{"compound": "Ag2ZnSiS4", "space_group": "Pc", "system": "Ag-on-Zn antisite defect", "method": "r²SCAN with HSE06 band edges", "remark": "further charges may be stable", "unpaired-spin count for q = 0": 1, "unpaired-spin count for q = -1": 0.00}
{"compound": "4H-silicon carbide", "system": "Na dopant on a C site, on the 2b lattice site, (x, y, z) = (1/3, 2/3, 0.44)", "method": "r²SCAN with HSE06 band edges", "unpaired-spin count for q = +3": 0.00, "unpaired-spin count for q = +2": 1, "unpaired-spin count for q = 0": 1, "unpaired-spin count for q = -1": 0.00}
{"compound": "silver cobalt oxide (AgCoO2)", "space_group": "P6_3/mmc", "system": "C dopant on an O site, Wyckoff 4f, x = 1/3, y = 2/3, z = 0.16", "method": "r²SCAN with HSE06 band edges", "remark": "further charges may be stable", "unpaired-spin count for q = 0": 2, "unpaired-spin count for q = -1": 1, "unpaired-spin count for q = -2": 0.00}
{"compound": "burpalite (Na2CaZrSi2O7F2)", "system": "Mg dopant on a Na site, 4e site (0.11, 0.07, 0.12)", "method": "r²SCAN with HSE06 band edges", "unpaired-spin count for q = +1": 0.00, "unpaired-spin count for q = 0": 1}